Crystal; Space group; Case; Theory; Calculated energy gap [eV]; expt.
GaAlSe2; I4/mcm, tetragonal; -; hybrid DFT (HSE06); 0.6; -
InGaB2As4; Cm; at 2.5 GPa; hybrid DFT (HSE06); 0.9; -
titanite-type CaGe2O5; C2/c, monoclinic; under biaxial strain of +2.4% in the (100) plane, other dimensions fixed; DFT (PBEsol); 2.2; -
PbSnS2; P2_1/m, monoclinic; -; GW (G0W0@HSE06); 1.2; PbSnS2 (Pnma): optical gap 1.05 eV
AlTaNb2W4; C2/m; -; DFT (PBEsol); 0.0; -
NbSe2 (niobium diselenide); P6_3mc, hexagonal; ε_[11-20] = +1%, uniaxial; HSE06+D3(BJ); 0.0; unstrained NbSe2 (2H, P63/mmc): band gap 0 eV (a metal, no gap)
SrPbSn2O6; I-42m; -; evGW0@r²SCAN; 3.7; -
TiWAl10; P312, trigonal; -; AM05; 0.0; -
HfCl4 (hafnium tetrachloride); P2/c, monoclinic; +1% (001) biaxial strain; HSE06@PBE; 5.4; -
1T-lithium titanium disulfide; -; -; hybrid DFT (HSE06); 0.0; -
Al3SiCP2N; Pm, monoclinic; -; hybrid DFT (HSE06); 1.3; -
Rb2KAu3Sb2; R-3m, rhombohedral; -; hybrid DFT (HSE06); 1.7; -